First-principles data

Experiment gives AlP (F-43m) a bulk modulus of 95 GPa. We ran PET-OMat-S+D3(BJ) (machine-learned potential) on zinc blende AlP (space group F4̄3m) and found that its bulk modulus B_0 is 88 GPa.